Calculated properties

PBEsol ΔSCF on r2SCAN+rVV10 geometries predicts that a surface N atom (bonded to 2 H and Si, and to Ti of the adsorbate; donating an H bond to Cl, donating an H bond to N; level with the adsorbate-free surface's top heavy atom) beside the adsorbed product of the step Hf-N-H* + TiCl4 → Hf-N-TiCl3* + HCl (earlier: HfCl4 binds at N-H and loses Cl as HCl, then NH3 replaces the grafted group's Cl with NH2, releasing HCl (three times)) on β-Si3N4(0001) with 6.0 NH2 and 6.0 NH per nm² (coverage 0.67 per nm²) (remark: its lab check passed, but had no case like this; the product may have lower forms) has a core-level N 1s binding energy (from the vacuum level of the adsorbate-free surface, calibrated to one measured line) of 401.67 eV and a core-level N 1s binding-energy shift (relative to the substrate's own line) of 1.12 eV.
r2SCAN ΔSCF on r2SCAN+rVV10 geometries gives a surface N atom (bonded to 5 Ti, and to Si of the adsorbate; level with the adsorbate-free surface's top heavy atom) beside intact adsorbed SiH3(NMe2) on clean TiN(100) (adsorbate coverage of 0.86 per nm²) (remark: its lab check passed, but had no case like this) a core-level N 1s binding energy (from the Fermi level, calibrated to one measured line) of 397.45 eV, a core-level N 1s binding-energy shift (relative to the substrate's own line) of 0.23 eV, an initial-state part of the N 1s shift (relative to the substrate's own line) of -0.07 eV and a final-state (screening) part of the N 1s shift (relative to the substrate's own line) of 0.30 eV.
r2SCAN ΔSCF on r2SCAN+rVV10 geometries gives a surface N atom (bonded to 2 H and Si, and to Si of the adsorbate; donating an H bond to I, donating an H bond to N; level with the adsorbate-free surface's top heavy atom) beside reacted SiH2I2 (split into H2ISi (on N) and I (with no bond to the surface)) on Si(100)-(2×1), with one NH2 and one H on each dimer, and every NH2 on the same side of the row (coverage 0.85 per nm²) (remark: its lab check passed, but had no case like this; other products may be lower) a core-level N 1s binding energy (from the vacuum level of the adsorbate-free surface, calibrated to one measured line) of 403.94 eV.
r2SCAN ΔSCF on r2SCAN+rVV10 geometries gives an N atom (bonded to H and 2 Si, and to Si of the surface) of intact adsorbed SiMe3(NHSiMe3) on pristine (010) facet of Pnma NiSi (smallest lattice constant b) (adsorbate coverage of 0.44 per nm²) (remark: its lab check passed, but had no case like this; the thin slab distorts; the surface is metastable, as it has a lower form; at best metastable, as a reacted form is lower) a core-level N 1s binding energy (from the Fermi level, calibrated to one measured line) of 399.51 eV.
RPBE ΔSCF on r2SCAN+rVV10 geometries predicts that an N atom (bonded to H, C and N) of intact adsorbed benzotriazole on pristine cobalt (0001) substrate (adsorbate coverage of 1.19 per nm²) (remark: its lab check passed, but had no case like this) has a core-level N 1s binding energy (from the Fermi level, calibrated to one measured line) of 400.38 eV.
HSE06 ΔSCF gives an added N atom (bonded to 1 N at 1.56 Å, 1 Al at 1.84 Å and 1 In at 2.09 Å; 0.2 Å into the amorphous Al2O3 from the interface) at an O vacancy with 2 N in place of 2 O beside it (charge +2; 0.6 Å into the amorphous Al2O3 from the interface) in a stack of amorphous Al2O3 on amorphous InGaZnO4 (remark: atoms' shifts narrowly missed their lab check; one small model of the interface; includes a wider rearrangement of the stack; an unsure alignment; atoms move off their sites) a core-level N 1s binding energy (on a scale that puts the mean O 1s line of the amorphous Al2O3 at 531 eV, calibrated to one measured line of each element) of 398.01 eV.
r2SCAN ΔSCF on r2SCAN+rVV10 geometries gives a surface N atom (bonded to 3 Ga, and to Al of the adsorbate; 0.1 Å above the adsorbate-free surface's top heavy atom) beside intact adsorbed AlMe2(OiPr) on clean GaN(10-10) (adsorbate coverage of 1.01 per nm²) (remark: its lab check passed, but had no case like this; at best metastable, as a reacted form is lower) a core-level N 1s binding energy (from the vacuum level of the adsorbate-free surface, calibrated to one measured line) of 401.91 eV, a core-level N 1s binding-energy shift (relative to the substrate's own line) of 0.12 eV, an initial-state part of the N 1s shift (relative to the substrate's own line) of -0.06 eV and a final-state (screening) part of the N 1s shift (relative to the substrate's own line) of 0.18 eV.
r2SCAN ΔSCF on r2SCAN+rVV10 geometries predicts that an N atom (bonded to 2 H and N, and to Ga of the surface) of intact adsorbed N2H4 on clean In0.5Ga0.5As(110) (adsorbate coverage of 0.69 per nm²) (remark: its lab check passed, but had no case like this; the alloy is an ordered stand-in) has a core-level N 1s binding energy (from the vacuum level of the adsorbate-free surface, calibrated to one measured line) of 405.71 eV.
r2SCAN ΔSCF on r2SCAN+rVV10 geometries gives an N atom (in C8H26HfN4; bonded to H, 2 C and Hf; donating an H bond to O) of reacted Hf(NMe2)4 (turned into C8H26HfN4 (with H2 from the slab, on O)) on OH-terminated m-ZrO2(001) (7.5 bridging OH nm⁻²) (adsorbate coverage of 0.93 per nm²) (remark: its lab check passed, but had no case like this; other products may be lower) a core-level N 1s binding energy (from the vacuum level of the adsorbate-free surface, calibrated to one measured line) of 404.54 eV.
PBEsol ΔSCF on r2SCAN+rVV10 geometries gives an N atom (in C6H16HfN2; bonded to 2 C and Hf, and to Ga of the surface) of the adsorbed product of the step O-H* + O-Hf(NEtMe)3* → (O)2Hf(NEtMe)2* + HNEtMe (earlier: Hf(NEtMe)4 binds at O-H and loses NEtMe as HNEtMe) on amorphous InGaZnO4 with 6.9 OH per nm² (coverage 0.86 per nm²) (remark: its lab check passed, but had no case like this; one small patch, and a learned potential made the glass; the surface is metastable, as it has a lower form; the product may have lower forms) a core-level N 1s binding energy (from the vacuum level of the adsorbate-free surface, calibrated to one measured line) of 403.89 eV.
PBEsol ΔSCF on r2SCAN+rVV10 geometries predicts that an N atom (bonded to 2 C and Hf, and to Cu of the surface; one of 3 alike) of intact adsorbed HfCp(NMe2)3 on bare Cu(100) (coverage 0.99 per nm²) (remark: its lab check passed, but had no case like this) has a core-level N 1s binding energy (from the Fermi level, calibrated to one measured line) of 398.88 eV.
PBEsol ΔSCF on r2SCAN+rVV10 geometries gives an N atom (in C9H17N2Zr; bonded to 2 C and Zr, and to Hf of the surface; one of 2 alike) of the adsorbed product of the step ZrCp(NMe2)3 → Zr(C5H5)(NMe2)2* + NMe2* on clean m-HfO2(-111) (adsorbate coverage of 0.76 per nm²) (remark: its lab check passed, but had no case like this; the product may have lower forms) a core-level N 1s binding energy (from the vacuum level of the adsorbate-free surface, calibrated to one measured line) of 403.66 eV.